DFT results

Formula	System	Functional	Remark	Initial-state Zn 1s binding-energy shift (relative to its element's mean in the defect-free film) [eV]	Initial-state Zn 1s binding-energy shift (relative to the same atom without the defect) [eV]
amorphous In-Zn oxide (In:Zn = 1:5)	Zn atom (with a share of the trapped electrons; neighbours O at 1.95, 2.02 and 2.02 Å; nearest metal In at 2.55 Å; 4.16 Å from the defect) at interstitial H (charge -1; as a hydroxyl; nearest metals Zn at 2.4 Å, Zn at 2.4 Å, Zn at 2.7 Å, Zn at 2.7 Å and Zn at 3.0 Å)	r²SCAN	not checked against measurements; a learned potential made the glass; it may ionize in a larger cell; metals trap two of the electrons, and in HSE06 such forms are almost never as stable as charge +1; includes a lasting rearrangement of the glass; without the cell's charged background, about 0.2 eV higher per unit of positive charge; with the core hole its sign may differ	0.66	0.58